Calculated properties

Formula & Symmetry & System & Method & Remark & WF [eV] & measured \\
\hline
tetragonal FeIr5In4 & P4/mmm, tetragonal & (101) face, film 11.9 angstroms in thickness & HSE06 hybrid DFT & doubtful & 4.24 & - \\
V8Pt & - & (101) film, about 11 Å thick ({310} on the underlying cubic axes), with Ta for the outermost V & vdW-DF2 & - & 4.15 & - \\
tetragonal Hf2CuGa2 & P4/mbm, tetragonal & (100) face, film 12.7 angstroms in thickness & BEEF-vdW & - & 4.21 & - \\
rhombohedral elemental iron (Fe) & R-3m, rhombohedral & (0001) face, film 19.3 angstroms in thickness & DFT (PBEsol) & - & 5.33 & Fe (Im-3m): work function = 4.81 eV \\
orthorhombic Cr3CN & Cmcm, orthorhombic & (110) face, film 5.3 angstroms in thickness & r2SCAN meta-GGA & - & 4.19 & - \\
Ca5LaN4 & C2/m & (100) surface, 22.7 Å film & DFT (PBEsol) & - & 3.07 & - \\
hexagonal La2CuZnSi2 & P-6m2, hexagonal & (11-20) face, film 8.3 angstroms in thickness & AM05 & - & 2.94 & - \\
rhombohedral BaLa2Pt & R-3m, rhombohedral & (11-20) face, film 4.2 angstroms in thickness & DFT (PBEsol) & - & 2.73 & - \\
calcium iridate (CaIrO3) & - & slab cut parallel to the (001) plane, ca. 10 Å thick & HISS & doubtful: this k-mesh is coarse for a metal & 5.18 & - \\
tetragonal CaPd4P2 & P42/mnm, tetragonal & (001) face, film 5.5 angstroms in thickness & HSE06 hybrid DFT & - & 3.97 & - \\
Pt2PdGe4 & R-3m & (11-20) surface, 9.9 Å film & AM05 & - & 4.50 & - \\
monoclinic Zr2Ti3RuN6 & C2/m, monoclinic & (010) face, film 4.6 angstroms in thickness & r2SCAN meta-GGA & - & 3.20 & - \\